With optB88-vdW//rev-vdW-DF2, we obtain for NH2 adsorbed on Rh(211) precovered with 1.7 (MeCp) per nm² (1.78 nm² cell) (remark: the same calculation in rev-vdW-DF2 missed its lab check on clean surfaces; the layer has a lower arrangement that the search missed; the clean surface's cell may differ in width) an adsorption energy difference from the bare surface (positive if weaker) of 0.06 eV. Calculations on a vacancy–lithium defect pair (V(Zn)–Li(Zn)) in wurtzite zinc(II) oxide (charge -1, spin 1, about C1 symmetry, nucleus: Zn with 4 O at 1.95 to 1.97 Å, 1.97 Å from the atom with the most spin, the higher in isotropic coupling's size of 2 such) with DD-PBE0 on HSE06 geometries yield a ⁶⁷Zn quadrupolar coupling constant C_Q of 11.1 MHz and a Voronoi spin population of the atom of 0.005 electrons. Calculations on Zr_Al point defect close to the interface of amorphous ZrO2 on amorphous Al2O3 (0.8 Å deep in the a-Al2O3 layer measured from interface 1, bonded to 5 O) with hybrid DFT (HSE06) (remark: one site in one model) yield a total spin moment in charge state -1 of 0.00 μB, a shortest bond distance from the Zr atom, to a neighbouring O, charge state -1 of 1.993 Å and a net atomic charge on the Zr atom from IAO population analysis, charge state -1 of 1.61 e. With PBEsol on HSE06 geometries, we obtain for a hydrogen–gallium defect pair (H(i)–Ga(Ti)) in rutile titania (charge -1, spin 1/2, about C1 symmetry, nucleus: O with 3 Ti at 1.88 to 2.04 Å, 2.04 Å from the atom with the most spin) a ¹⁷O Fermi contact term of 3.57 MHz, an anisotropic part b of the ¹⁷O hyperfine interaction (A∥ = a_iso + 2b) of -1.62 MHz, a ¹⁷O quadrupole coupling constant of 1.07 MHz and a Voronoi spin population of the atom of 0.010 electrons. Calculations on O trapped at a vacancy of C in VC (vanadium monocarbide) (Fm-3m) with RPBE on rescaled r2SCAN geometries (remark: not checked against measurements; run without spin, though r2SCAN would give the crystal moments) yield a log10 of the vacancy-to-host-atom ratio at which half of the oxygen is trapped at 100 °C of -34.0, a log10 of the vacancy-to-host-atom ratio at which half of the oxygen is trapped at 400 °C of -18.6 and a log10 of the vacancy-to-host-atom ratio at which half of the oxygen is trapped at 800 °C of -11.4. Calculations on O trapped at a vacancy of N in MoN (molybdenum mononitride) (Pnma) (O neighboring 6 Mo and 3 N, vacancy creation included, reference states: O2(g) for added O, elemental nitrogen for removed N) with RPBE on rescaled r2SCAN geometries (remark: not checked against measurements; the defect's cell may have distorted, which slightly raises its energy) yield a solution energy without ZPE correction of -0.99 eV and a solution energy E_sol with r²SCAN ZPE of -0.96 eV. With DFT (r2SCAN), we obtain for Sn at the coincidence-site interface joining W(001) to TiN(001) (1 solute per 0.80 nm², 8:9 surface unit cell match, twist angle 45°, TiN strain -0.2% and -0.2%) (remark: not checked against measurements; an idealized interface, with no sites tried inside the TiN) a ΔE_seg^s, bulk W substitutional site → W fracture surface (negative if segregation is favored) of -4.29 eV. Calculations on an O atom (bonded to 3 Ga; 2.99 Å from the defect) at an O vacancy holding one H (charge +1; as H on metal; the missing O was bonded to 3 Ga; nearest metals Ga at 1.7 Å, Ga at 1.9 Å, Ga at 2.3 Å, Ga at 3.0 Å and Ga at 3.7 Å) in amorphous-phase Ga2O3 with LAK on r2SCAN geometries (remark: such values missed their lab check; a learned potential made the glass) yield an electric quadrupole coupling constant C_Q of the O-17 nucleus of 5.93 MHz. Calculations on tetragonal P42/nmc Hf0.5Zr0.5O2 co-doped with Sc on 3.12% of cation sites and H on 1.56% of anion sites (zero external stress, random alloy modelled by one Zr16Hf15ScO63H SQS) with HSE06 on r2SCAN+rVV10 geometries (remark: not checked against measurements) yield a computed bandgap energy (counting any defect levels) of 5.61 eV. With DFT (PBEsol), we obtain for a (100) superlattice of anatase TiO2 and SiO2 (2 and 2 cation planes in turn, stress-free, space group P2/m) (remark: not checked against measurements) a softest optical mode frequency at Γ (48 atoms per cell, LO-TO splitting not included) of 97 cm^-1 and a highest optical phonon frequency at q = 0 (48-atom cell, no non-analytical correction) of 985 cm^-1. Calculations on chromium on the lanthanum site in hexagonal lanthana (P-3m1) (charge 0, spin 3/2, about Cs symmetry, nucleus: Cr with 4 O at 1.86 to 1.94 Å, part of the defect and with the most spin) with r2SCAN on HSE06 geometries (remark: transition-metal guests' couplings missed their lab check; the orbital term is left out, and may be large; in a test radical the isotropic part was over 25% off the all-electron value) yield an A_iso(⁵³Cr) of 24.5 MHz and a chromium-53 anisotropic hyperfine coupling T (A∥ = a_iso + 2T) of 0.78 MHz. With DFT (PBEsol), we obtain for one Ta atom adsorbed on the Al(111) slab with an applied equibiaxial tensile strain of 1.5% (remark: the same calculation in r2SCAN+rVV10 missed its lab check on metal adatoms; the adatom is metastable, as it's lower once it enters or rearranges the surface) an E_ads (vs. isolated atom, negative = bound) of -5.192 eV. With rev-vdW-DF2, we obtain for oxygen interstitial in the subsurface region of Ru(0001) (6 O adatoms per cell (10.5 nm⁻²), the most weakly bound one moved to its preferred site between 2.15 and 4.3 Å deep while the rest remain adsorbed) a maximum displacement d_max of any host atom in response to all O in the supercell of 0.47 Å and a total strain energy of the substrate in the simulation cell, arising from all its O atoms of 2.68 eV. With CCSD(T)//ωB97X-D3(BJ), we obtain for the gas-phase dissociative electron attachment e⁻ + SiF3(OSiMe3) → SiF3⁻ + OSiMe3 (remark: not checked against measurements) a thermochemical threshold E_th(0 K) of 4.01 eV. Calculations on subsurface nitrogen occupying an interstitial position in Si-terminated ZrSi2(021) (axes c < a < b, the most weakly bound atom of an adsorbed layer of 4.9 N atoms/nm² (3 per cell), with the others left on the surface, most stable site 2.58 to 5.16 Å deep) with rev-vdW-DF2 (remark: this method missed its lab check on pure metals) yield an energy relative to adsorbed N of 1.97 eV. Calculations on the band of the O-H stretch of hydrogen-bonded OH bonded to two Al and Hf (the lower in wavenumber of 2 such; one mode per cell) at the reacting site after the step O-H* + Hf(OMe)4 → O-Hf(OMe)3* + MeOH on hydroxylated α-Al2O3(0001) (15.3 bridging OH/nm²) (A_cell = 1.4 nm²) with rev-vdW-DF2 (remark: such values missed their lab check in r2SCAN+rVV10; the product may have lower forms) yield a band position (harmonic approximation) of 3478 cm^-1. With r2SCAN+rVV10, we obtain for the band of the bend of OH bonded to Si (the 2nd highest in wavenumber of 3 such; 2 modes per cell) at the reacting site before the step O-H* + O-MoOCl3* → (O)2MoOCl2* + HCl (earlier: MoOCl4 binds at O-H and loses Cl as HCl) on a-SiO2 (4.1 OH/nm²) (A_cell = 1.5 nm²) (remark: such values missed their lab check in r2SCAN+rVV10; one small patch, and a learned potential made the glass) a min. harmonic freq. in the band of 872 cm^-1 and a ν̃_harm of the band's highest-wavenumber component of 884 cm^-1. With RPBE, we obtain for AlN (F-43m) (in shear on (111) along [1-10], other stresses relaxed) (remark: the same calculation in r2SCAN missed its lab check) an ideal shear strength τ_max (first peak of true stress vs. strain) of 13.7 GPa. Calculations on an O atom (neighbours Ga at 1.87 Å (which has 5 O), Ga at 2.06 Å (5 O), In at 2.24 Å (5 O), In at 2.51 Å (6 O)) in a-InGaO (In:Ga = 1:2) (quenched structure 5, no defects) with HSE06 ΔSCF on r2SCAN geometries (remark: not checked against measurements; a learned potential made the glass) yield an O 1s core-level binding energy shift relative to the O average in the defect-free film of -0.26 eV. Calculations on an F atom (bonded to Si of the surface) of reacted ClF3 (split into ClF (with no bond to the surface), CH3F (with CH3 from the slab, with no bond to the surface) and F (on Si)) on Si(111), with one CH3 on each top Si atom (coverage 0.87 per nm²) with r2SCAN ΔSCF on r2SCAN+rVV10 geometries (remark: not checked against measurements; other products may be lower) yield a F 1s binding energy shift with respect to the mean F bonded to Cl in the free ClF3 molecule (3 atoms) of -3.59 eV, a F 1s CLS, initial-state component, relative to F bonded to Cl in ClF3(g), 3-atom mean of -1.98 eV and a final-state effect on the F 1s BE shift, referenced to F bonded to Cl in the gas-phase ClF3 molecule (average of 3 such atoms) of -1.61 eV. Calculations on TaCl5/Al3Ta(110) (Al termination, C2H5 precoverage 5.0 nm⁻²) (lateral cell area: 1.4 nm²) with optB88-vdW//rev-vdW-DF2 (remark: the same calculation in rev-vdW-DF2 missed its lab check on clean surfaces) yield an adsorption energy ΔE_ads (exothermic negative) of -0.59 eV. With PBEsol (partly with r2SCAN force constants) + T-matrix and Boltzmann transport, we obtain for manganese on the gallium site in gallium antimonide-I (defect conc. 1E20/cm3, q = -1, 5 unpaired e⁻, excl. free-carrier scattering) (remark: the same calculation in r2SCAN missed its lab check on dopants that give free carriers; leaves out scattering by the defect's spin or reorientation; the host's gap nearly or wholly closes in this functional) an average inverse relaxation time for phonon-defect scattering at 0.5 THz (mass term only) of 0.0010 ns⁻¹, an average inverse relaxation time for phonon-defect scattering at 1 THz (mass term only) of 0.028 ns⁻¹, an average inverse relaxation time for phonon-defect scattering at 1.5 THz (mass term only) of 0.57 ns⁻¹, an average inverse relaxation time for phonon-defect scattering at 2 THz (mass term only) of 0.91 ns⁻¹ and an average inverse relaxation time for phonon-defect scattering at 3 THz (mass term only) of 0.14 ns⁻¹. Calculations on an O atom (bonded to 3 In; 3.10 Å from the defect) at an O vacancy holding one H (charge -1; as H on metal; the missing O was bonded to 4 In; nearest metals In at 2.0 Å, In at 2.5 Å, In at 2.5 Å, Ga at 2.7 Å and In at 3.2 Å) in amorphous phase of In-Ga-Zn-O with 10:1:1 cation stoichiometry with DFT (r2SCAN) (remark: not checked against measurements; a learned potential made the glass; it may ionize in a larger cell; metals trap two of the electrons, and in HSE06 such forms are almost never as stable as charge +1; includes a lasting rearrangement of the glass; without the cell's charged background, about 0.2 eV higher per unit of positive charge; with the core hole its sign may differ) yield an O 1s XPS binding energy shift (initial-state approximation) referenced to the mean of all O sites in the defect-free film of -0.10 eV and an initial-state O 1s core-level binding energy shift relative to the same atom in the defect-free structure of -0.20 eV. Calculations on electron-attachment-induced dissociation of gaseous WCl5(py) into WCl4(py) and a free Cl⁻ ion (py: pyridine) with r2SCAN-D4//ωB97X-D3(BJ) (remark: not checked against measurements) yield a thermochemical threshold E_th(0 K) of -0.62 eV. With harmonic transition-state theory on rev-vdW-DF2, we obtain for MoOCl3(ads) → MoOCl2(ads) + Cl(ads) on Mo(110) at an Al precoverage of 14.3 nm⁻² (lateral cell area: 1.12 nm²) (remark: this method missed its lab check on clean surfaces' barriers; it may split as it lands; may be too fast, as any rise to the separated fragments isn't counted) a 200 °C forward rate constant, log10(k/s⁻¹) of 11.6, a 300 °C forward rate constant, log10(k/s⁻¹) of 11.8 and a 400 °C forward rate constant, log10(k/s⁻¹) of 12.0. With r2SCAN+rVV10 on r2SCAN geometries, we obtain for an extra Sc atom in hydrogenated amorphous silicon nitride (SiN:H) with 20% H (charge +3, Fermi level at mid-gap, mean over cells' lowest sites) (remark: not checked against measurements; the glass is a bond-switching model) a solution energy with bulk scandium as the reference state of 0.63 eV and an insertion energy relative to an isolated Sc atom of -3.57 eV. Calculations on an O atom (bonded to 3 In and 1 Zn at 2.02 to 2.20 Å) in amorphous In-Zn oxide (In:Zn = 5:1) (defect-free, quenched sample 5) with HSE06 on r2SCAN geometries (remark: such values missed their lab check; a learned potential made the glass; the sign means little, as η is near 1) yield an electric quadrupole coupling constant C_Q of the O-17 nucleus of -1.54 MHz. With r2SCAN+rVV10, we obtain for a top Hf atom (originally bonded to 6 F) carrying 4 OCH3 (the surface has 4 F fewer) on amorphous form of HfF4 (A = 1.39 nm² per surface cell) (remark: a state may be metastable; one site of one small amorphous model) an atomic charge of Hf from Bader analysis of 2.73 e, a total Bader charge of the ligands of -2.45 e, a distance the Hf atom is displaced outwards of 0.11 Å, a shortest bond length between the Hf atom and the surface of 2.14 Å and a CN of Hf to the surface (remaining bonds, excluding ligands) of 2. Calculations on the gas-phase adduct of RuOF4 with HCOOH preceding protonolysis to RuO(HCOO)F3 and HF (spin singlet) with PBE0-D3(BJ)//ωB97X-D3(BJ) (remark: not checked against measurements) yield an enthalpy at 298 K with respect to the infinitely separated reactants of -56.1 kJ/mol. With ωB97X-D3(BJ), we obtain for the reactant complex of the gas-phase ligand exchange Al(CH3)F2 + Al(CH3)3 → Al(CH3)2F + Al(CH3)2F (spin singlet) an entropy difference ΔS vs. free reactants (298 K, 1 bar) of -188.8 J/(mol K), an Al-Al bond length, additional bond between the reaction partners of 2.53 Å, a bond order from Mayer analysis of the extra Al···Al contact between the two reacting species of 0.25, a C–Al bond length (additional bond between the reactants) of 2.16 Å, a Mayer bond index of the additional C–Al bond joining the two reactants of 0.54 and a net charge of the first reactant fragment from Hirshfeld population analysis of -0.10 e. With DFT (r2SCAN), we obtain for an H atom (neighbours Ga at 1.62 Å (which has 3 O), Zn at 1.87 Å (3 O); nearest O at 2.76 and 2.91 Å) at an O vacancy holding one H (charge +1; as H on metal; the missing O was bonded to 2 Ga and 1 Zn; nearest metals Ga at 1.7 Å, Zn at 2.1 Å, Ga at 2.4 Å, Zn at 3.5 Å and Zn at 3.6 Å) in amorphous In-Ga-Zn oxide (In:Ga:Zn = 1:1:2) (remark: such values missed their lab check, which had only other elements; a learned potential made the glass) a ²H C_Q of 0.064 MHz and an electric field gradient asymmetry parameter of 0.37. With harmonic transition-state theory on r2SCAN+rVV10//rev-vdW-DF2, we obtain for the dissociation of adsorbed CH3CH2CH2N(CH3)CH3 into adsorbed CH3CHCH2N(CH3)CH3 and H on Ni/Si-terminated NiSi(010) (b < a < c setting) (remark: the same calculation in rev-vdW-DF2 missed its lab check on barriers) a 200 °C forward rate constant, log10(k/s⁻¹) of 3.4, a 300 °C forward rate constant, log10(k/s⁻¹) of 4.9, a 400 °C forward rate constant, log10(k/s⁻¹) of 6.0, a log10 of the backward rate constant in site⁻¹ s⁻¹ at 300 °C and unit coverages of -2.7 and a log10 of the fraction of gas-phase collisions with the surface that lead to reaction at 300 °C of -0.6.